First-principles data

scalar-relativistic r2SCAN predicts that a single gas-phase pair of neutral Ne and Ge atoms (lowest electronic state found, spin-unrestricted) has a difference between the numbers of majority- and minority-spin electrons at 1 Å of 2, a difference between the numbers of majority- and minority-spin electrons at 1.1 Å of 2, a difference between the numbers of majority- and minority-spin electrons at 1.2 Å of 2, a difference between the numbers of majority- and minority-spin electrons at 1.3 Å of 2, a difference between the numbers of majority- and minority-spin electrons at 1.4 Å of 2 and a difference between the numbers of majority- and minority-spin electrons at 1.5 Å of 2.
scalar-relativistic Hartree-Fock gives a single gas-phase pair of neutral In and Lu atoms (lowest electronic state found, spin-unrestricted) (remark: unlike r2SCAN's) a difference between the numbers of majority- and minority-spin electrons at 1.5 Å of 4 and a difference between the numbers of majority- and minority-spin electrons at 1.6 Å of 4.
scalar-relativistic MP2 predicts that a single gas-phase pair of neutral Li and Cl atoms (lowest electronic state found, spin-unrestricted) (remark: less sure, as one determinant describes the pair poorly; unlike r2SCAN's) has a difference between the numbers of majority- and minority-spin electrons at 0.1 Å of 0.00.
scalar-relativistic PBE0 gives an isolated pair of neutral Li and Nb atoms (lowest electronic state found, spin-unrestricted) (remark: unlike r2SCAN's) a difference between the numbers of majority- and minority-spin electrons at 0.5 Å of 0.00, a difference between the numbers of majority- and minority-spin electrons at 1.3 Å of 0.00 and a difference between the numbers of majority- and minority-spin electrons at 1.4 Å of 0.00.
scalar-relativistic r2SCAN gives an isolated pair of neutral Na and As atoms (lowest electronic state found, spin-unrestricted) a difference between the numbers of majority- and minority-spin electrons at 2 Å of 2, a difference between the numbers of majority- and minority-spin electrons at 2.2 Å of 2 and a difference between the numbers of majority- and minority-spin electrons at 2.4 Å of 2.
scalar-relativistic PBE0 predicts that an isolated pair of neutral Sr and La atoms (lowest electronic state found, spin-unrestricted) (remark: unlike r2SCAN's) has a difference between the numbers of majority- and minority-spin electrons at 2.4 Å of 1.
scalar-relativistic MP2 predicts that a single gas-phase pair of neutral Ar and Ta atoms (lowest electronic state found, spin-unrestricted) (remark: unlike r2SCAN's) has a difference between the numbers of majority- and minority-spin electrons at 0.8 Å of 1 and a difference between the numbers of majority- and minority-spin electrons at 2.2 Å of 3.
scalar-relativistic ωB97M-V gives a single gas-phase pair of neutral Ag and Cd atoms (lowest electronic state found, spin-unrestricted) (remark: unlike r2SCAN's) a difference between the numbers of majority- and minority-spin electrons at 0.45 Å of 1.
scalar-relativistic CCSD(T) predicts that a single gas-phase pair of neutral Y and Bi atoms (lowest electronic state found, spin-unrestricted) (remark: unlike r2SCAN's) has a difference between the numbers of majority- and minority-spin electrons at 1.5 Å of 0.00 and a difference between the numbers of majority- and minority-spin electrons at 1.6 Å of 0.00.
scalar-relativistic LDA gives a single gas-phase pair of neutral Al and Au atoms (lowest electronic state found, spin-unrestricted) (remark: unlike r2SCAN's) a difference between the numbers of majority- and minority-spin electrons at 0.6 Å of 0.00 and a difference between the numbers of majority- and minority-spin electrons at 1.2 Å of 0.00.
scalar-relativistic MP2 predicts that a single gas-phase pair of neutral Sr and Y atoms (lowest electronic state found, spin-unrestricted) (remark: less sure, as one determinant describes the pair poorly; unlike r2SCAN's) has a difference between the numbers of majority- and minority-spin electrons at 2 Å of 1, a difference between the numbers of majority- and minority-spin electrons at 2.4 Å of 1 and a difference between the numbers of majority- and minority-spin electrons at 2.8 Å of 3.
scalar-relativistic LDA gives an isolated pair of neutral K and Rb atoms (lowest electronic state found, spin-unrestricted) (remark: unlike r2SCAN's) a difference between the numbers of majority- and minority-spin electrons at 0.4 Å of 0.00 and a difference between the numbers of majority- and minority-spin electrons at 1.1 Å of 2.